NaSn(C2O4)F·H2O in P-1 / r2SCAN with spin–orbit coupling / valence-band spin splitting: 0.00 meV / valence-band spin-splitting coefficient α: 0.00 eV Å / conduction band spin-splitting energy: 0.00 meV / CB spin-splitting coefficient α: 0.00 eV Å
Y4ZrAs5 in I4/m / r2SCAN (remark: metallic, and in good metals electrons carry most of the heat) / B/G: 1.45 / longitudinal wave velocity: 5.47 km s⁻¹ / S-wave velocity V_S: 3.27 km s⁻¹ / average sound speed v_avg: 3.62 km s⁻¹ / Debye temperature T_D: 376 K / minimum lattice thermal conductivity: 0.81 W m⁻¹ K⁻¹
Ti2Ta3Mo4 in P-3m1 / r2SCAN / resistivity × MFP, worst axis: 8.35 ×10⁻¹⁶ Ω m²
Li2Mn3SbO8 in C2/m / r2SCAN+U / calculated smallest direct gap: 0.95 eV / calculated band gap with SOC: 0.64 eV
Ga2Te5 in I4/m / r2SCAN+rVV10 / stiffness coefficient c16: -6.7 GPa
BiAu3O6 in C2/m / r2SCAN shifted to the HSE06 gap / long-wavelength limit of the optical refractive index n_∞: 2.67 / high-frequency dielectric constant: 7.11 / refractive index at 589 nm: 2.96 / birefringence in the long-wavelength limit: 0.569 / optical birefringence at 589 nm: 0.790 / absorption threshold for vertical transitions at α = 1 μm⁻¹: 1.84 eV
Tl2CO3 in C2/m / r2SCAN+rVV10 / stiffness coefficient c11: 37.0 GPa / stiffness coefficient c12: 16.4 GPa / stiffness coefficient c13: 18.7 GPa / stiffness coefficient c22: 53.8 GPa / stiffness coefficient c23: 11.7 GPa / stiffness coefficient c33: 43.7 GPa
Cu4Au4Zn in I4/mmm / r2SCAN / ε_2 at 3 eV excluding the intraband (Drude) term: 8.1 / ε_2 at 5 eV excluding the intraband (Drude) term: 5.0
Rb2TiSi3O9 in P63/m / HSE06 / calculated smallest direct gap: 5.10 eV / calculated band gap with SOC: 5.10 eV
Y6IrS5 in C2/m / r2SCAN / bulk modulus B_0: 78 GPa
Fe3Ni3Pt2 in Pmmm / r2SCAN / 3d orbital population per Fe atom (occupied states): 6.6 / mean energy of the filled iron 3d states measured from the Fermi level: -3.35 eV / 3d orbital population per Ni atom (occupied states): 8.8 / mean energy of the filled nickel 3d states measured from the Fermi level: -2.19 eV / 5d orbital population per Pt atom (occupied states): 9.1 / mean energy of the filled platinum 5d states measured from the Fermi level: -4.05 eV
BaAgAl2 in Cmcm / r2SCAN / nearest-neighbour bond length d(Ag–Al): 2.62 Å / nearest-neighbour bond length d(Ba–Ag): 3.44 Å